DFT results

At the r2SCAN level, Bi₂Hf₄₆O₉₆ (Imm2, #44) shows a total magnetic moment per atom of 0.00 μ_B/atom.